Calculated properties

With r2SCAN, we obtain for the (001) surface of Sr3MnN4 [P1] (ending in Sr over Sr and Sr) a work function of 2.78 eV. With r2SCAN, we obtain for a chemically disordered alloy of Zr₃.₇₅Y₁.₂₅Si₃ [P6₃/mcm, #193] a mixing energy of 60.8 meV atom⁻¹, a solid-solution interaction parameter W of 0.519 eV per shared site, a theoretical density of 5.46 g cm⁻³ and a volume in excess of the Vegard's law prediction of -0.7 %.